| Crystal | Symmetry | System | Theory | Remark | Result |
|---|---|---|---|---|---|
| wurtzite AlN | P63mc | Ru on Al's site, charge -2, 3 unpaired electrons, no free-carrier scattering, 1e20 defects/cm³, averaged over directions | HSE06 (partly with r2SCAN force constants) + T-matrix and Boltzmann transport | the same calculation in r2SCAN missed its lab check on dopants that give free carriers; the defect's scattering is probably a little low; leaves out scattering by the defect's spin or reorientation | relative decrease in lattice thermal conductivity κ$_{L}$ at 300 K 68 %; additional thermal resistivity at 300 K 6.2 m K/kW |
| diamond cubic Si | Fd-3m | Sr on Si's site, charge +1, 1 unpaired electron, Sr relaxed off the site, no free-carrier scattering, 1e20 defects/cm³ | PBEsol (partly with r2SCAN force constants) + T-matrix and Boltzmann transport | the same calculation in r2SCAN missed its lab check on dopants that give free carriers; leaves out scattering by the defect's spin or reorientation; rough, as its spin state depends on the k-points; rough, as an atom is too loosely held to be harmonic; rough, as it relaxed to another structure than r2SCAN's; that move may be an artifact of one k-point; sensitive to a small gap between the defect's levels | relative decrease in lattice thermal conductivity κ$_{L}$ at 300 K 79 %; additional thermal resistivity at 300 K 29 m K/kW |
| 4H-silicon carbide | - | point defect Sc$_{C}$, 4H polytype, Sc on the hexagonal C site and relaxed off it, resembling an interstitial next to a vacancy, q = +3, 2 unpaired electrons, carrier scattering excluded, 1e20 defects/cm³, averaged over directions | PBEsol (partly with r2SCAN force constants) + T-matrix and Boltzmann transport | the same calculation in r2SCAN missed its lab check on dopants that give free carriers; the defect's scattering is probably a little low; leaves out scattering by the defect's spin or reorientation; from a small supercell, whose images affect the defect strongly | relative decrease in lattice thermal conductivity κ$_{L}$ at 300 K 69 %; additional thermal resistivity at 300 K 5.3 m K/kW |
| indium gallium zinc oxide | R3m, rhombohedral | point defect Co$_{Zn}$, ordered structure, charge state +1, 4 unpaired electrons, phonon-carrier scattering neglected, defect concentration 1×10²⁰ cm⁻³, directionally averaged | HSE06 (partly with r2SCAN force constants) + T-matrix and Boltzmann transport | the same calculation in r2SCAN missed its lab check on dopants that give free carriers; the defect's scattering is probably a little low; leaves out scattering by the defect's spin or reorientation; the change in the bonds probably reaches beyond the atoms calculated; the real, disordered material conducts heat much less well; probably a little high, from the phonon mesh | relative decrease in lattice thermal conductivity κ$_{L}$ at 300 K 9.0 %; additional thermal resistivity at 300 K 4.0 m K/kW |
| aluminum antimonide | F-43m, cubic | point defect Fe$_{i}$, neutral charge state, spin moment 2 μ$_{B}$, defect density 1×10²⁰ cm⁻³ | r2SCAN + T-matrix and Boltzmann transport | this method missed its lab check; leaves out scattering by the defect's spin or reorientation | relative decrease in lattice thermal conductivity κ$_{L}$ at 300 K 46 %; additional thermal resistivity at 300 K 13 m K/kW |
| β-silicon nitride | - | point defect Pt$_{i}$, uncharged defects at 1E20/cm3, mean over crystal directions | HSE06 (partly with r2SCAN force constants) + T-matrix and Boltzmann transport | the same calculation in r2SCAN missed its lab check; may not be converged in the phonon mesh; the change in the bonds probably reaches beyond the atoms calculated; this method makes the pure crystal's conductivity far too high; a defect's relative effect may be much too large | relative decrease in lattice thermal conductivity κ$_{L}$ at 300 K 50 % |
| wurtzite InN | P63mc | Si on In's site, charge +1, no free-carrier scattering, 1e20 defects/cm³, averaged over directions | HSE06 (partly with r2SCAN force constants) + T-matrix and Boltzmann transport | the same calculation in r2SCAN missed its lab check on dopants that give free carriers; the defect's scattering is probably a little low | relative decrease in lattice thermal conductivity κ$_{L}$ at 300 K 50 %; additional thermal resistivity at 300 K 7.4 m K/kW |
| wurtzite ZnO | P63mc | N on O's site, neutral, 1 unpaired electron, 1e20 defects/cm³, averaged over directions | r2SCAN + T-matrix and Boltzmann transport | this method missed its lab check; leaves out scattering by the defect's spin or reorientation; the change in the bonds probably reaches beyond the atoms calculated | relative decrease in lattice thermal conductivity κ$_{L}$ at 300 K 13 %; additional thermal resistivity at 300 K 3.1 m K/kW |
| cubic zinc telluride | - | point defect Sb$_{Zn}$, net charge +1 per defect, number density 1 x 10^20/cm^3, scattering by free charge carriers excluded | PBEsol (partly with r2SCAN force constants) + T-matrix and Boltzmann transport | the same calculation in r2SCAN missed its lab check on dopants that give free carriers; the defect's scattering is probably a little low; from a small supercell, whose images affect the defect strongly | relative decrease in lattice thermal conductivity κ$_{L}$ at 300 K 66 %; additional thermal resistivity at 300 K 89 m K/kW |
| α-Ga2O3 | R-3c | Cu on Ga's site, neutral, 2 unpaired electrons, 1e20 defects/cm³, averaged over directions | HSE06 (partly with r2SCAN force constants) + T-matrix and Boltzmann transport | the same calculation in r2SCAN missed its lab check; leaves out scattering by the defect's spin or reorientation | relative decrease in lattice thermal conductivity κ$_{L}$ at 300 K 1.4 %; additional thermal resistivity at 300 K 0.94 m K/kW |
| zinc-blende InAs | F-43m | H on As's site, neutral, H relaxed off the site, like an interstitial beside a vacancy, 1e20 defects/cm³ | r2SCAN + T-matrix and Boltzmann transport | this method missed its lab check; the host's gap nearly or wholly closes in this functional | relative decrease in lattice thermal conductivity κ$_{L}$ at 300 K 59 %; additional thermal resistivity at 300 K 61 m K/kW |